Simulation summary

Task: estimate the r2SCAN, with independent particles result for orthorhombic Mn₃Fe [Pmmm, No. 47].
Answer: Im(ñ) of the film at 365 nm 3.11 and index of refraction of the film at 365 nm 2.46

Task: estimate the r2SCAN, with independent particles result for tetragonal Sc₂Mg₃Ag₃ [P4/mmm, No. 123].
Answer: Im(ñ) of the film at 365 nm 2.34 and index of refraction of the film at 365 nm 1.67

Q: What does r2SCAN, with independent particles give for La5IrSe4 [I4/mmm]?
A: The Im(ñ) of the film at 365 nm is 1.14 and the index of refraction of the film at 365 nm is 2.54.

Task: estimate the r2SCAN, with independent particles result for orthorhombic Er₃Ag₂Ga₉ [Immm, No. 71].
Answer: Im(ñ) of the film at 365 nm 3.60 and index of refraction of the film at 365 nm 2.39

Task: estimate the r2SCAN, with independent particles result for orthorhombic Ru₃IrO₈ [Immm, No. 71].
Answer: Im(ñ) of the film at 365 nm 1.17 and index of refraction of the film at 365 nm 2.64

Task: estimate the r2SCAN, with independent particles result for hcp cobalt.
Answer: Im(ñ) of the film at 365 nm 3.43 and index of refraction of the film at 365 nm 1.72

Q: What does r2SCAN, with independent particles give for orthorhombic Mn₃Zn₁₁ [Immm, No. 71]?
A: The Im(ñ) of the film at 365 nm is 3.45 and the index of refraction of the film at 365 nm is 1.80.

Task: estimate the r2SCAN, with independent particles result for Heusler Co2FeGe [Fm-3m].
Answer: Im(ñ) of the film at 365 nm 2.79 and index of refraction of the film at 365 nm 2.45

Task: estimate the r2SCAN, with independent particles result for orthorhombic CsBaBi₂ [Pmmm, No. 47].
Answer: Im(ñ) of the film at 365 nm 1.58 and index of refraction of the film at 365 nm 2.60

Q: What does r2SCAN, with independent particles give for orthorhombic CuHg₂Se₃ [Imm2, No. 44]?
A: The Im(ñ) of the film at 365 nm is 1.24 and the index of refraction of the film at 365 nm is 2.20.

Task: estimate the r2SCAN+rVV10, with independent particles result for monoclinic Cu₂HgSnTe₂Se₂ [C2, No. 5].
Answer: Im(ñ) of the film at 365 nm 1.60 and index of refraction of the film at 365 nm 3.08

Q: What does r2SCAN+U with the gap of HSE06, with independent particles give for orthorhombic LiMnVO₄ [Cmcm, No. 63]?
A: The Im(ñ) of the film at 365 nm is 0.02 and the index of refraction of the film at 365 nm is 2.56.

Q: What does r2SCAN, with independent particles give for orthorhombic PbPr₃Te₂ [Immm, No. 71]?
A: The Im(ñ) of the film at 365 nm is 1.65 and the index of refraction of the film at 365 nm is 2.55.

Task: estimate the r2SCAN with the gap of HSE06, with independent particles result for chalcopyrite CuGaTe2 [I-42d].
Answer: Im(ñ) of the film at 365 nm 1.18 and index of refraction of the film at 365 nm 3.27

Task: estimate the r2SCAN, with independent particles result for orthorhombic La₃Pt₄Zn₄ [Immm, No. 71].
Answer: Im(ñ) of the film at 365 nm 2.65 and index of refraction of the film at 365 nm 2.59

Q: What does r2SCAN, with independent particles give for hexagonal SrLa₂Cu₆ [P6/mmm, No. 191]?
A: The Im(ñ) of the film at 365 nm is 2.32 and the index of refraction of the film at 365 nm is 1.88.

Task: estimate the r2SCAN, with independent particles result for YZrB4 [P6/mmm].
Answer: Im(ñ) of the film at 365 nm 2.20 and index of refraction of the film at 365 nm 2.83

Q: What does r2SCAN+rVV10, with independent particles give for TaRu2 [Pnma]?
A: The Im(ñ) of the film at 365 nm is 3.58 and the index of refraction of the film at 365 nm is 3.75.

Task: estimate the r2SCAN+rVV10, with independent particles result for orthorhombic Au₂GeTe₂Se [Imm2, No. 44].
Answer: Im(ñ) of the film at 365 nm 1.73 and index of refraction of the film at 365 nm 2.82

Q: What does r2SCAN with the gap of HSE06, with independent particles give for rhombohedral ZnGa₄As₄S [R3m, No. 160]?
A: The Im(ñ) of the film at 365 nm is 1.43 and the index of refraction of the film at 365 nm is 3.67.

Q: What does r2SCAN, with independent particles give for rhombohedral germanium ditelluride [R-3m, No. 166]?
A: The Im(ñ) of the film at 365 nm is 2.69 and the index of refraction of the film at 365 nm is 2.67.

Task: estimate the r2SCAN, with independent particles result for cubic Fe₁₃Zn₃ [Pm-3m, No. 221].
Answer: Im(ñ) of the film at 365 nm 3.09 and index of refraction of the film at 365 nm 2.27

Task: estimate the r2SCAN+U with the gap of HSE06, with independent particles result for orthorhombic HfV₂O₆ [Pbcn, No. 60].
Answer: Im(ñ) of the film at 365 nm 0.54 and index of refraction of the film at 365 nm 2.50

Q: What does r2SCAN, with independent particles give for tetragonal La₅CS₄ [I4/m, No. 87]?
A: The Im(ñ) of the film at 365 nm is 0.74 and the index of refraction of the film at 365 nm is 2.22.